When a neutral Mo vacancy (V_Mo) (site 1 of 2) in monoclinic Mo2Nb2Se5Te3 [Pm, no. 6] (24-atom cell, from the pure elements) is calculated with r²SCAN+rVV10 (remark: doubtful: it includes the strain energy of another functional's geometry), the E_form is 3.77 eV.

Measurements on Ge (Fd-3m) find a longitudinal speed of sound of 5.41 km/s, a transverse speed of sound of 3.26 km/s and a Debye temperature of 366 K. We ran GFN1-xTB (tight binding) on diamond-cubic germanium [Fd-3m, no. 227] and found that its polycrystalline longitudinal elastic wave velocity v_l is 4.784 km s⁻¹, its transverse elastic wave velocity in the polycrystal is 2.555 km s⁻¹ and its Θ_D (elastic) is 293.0 K.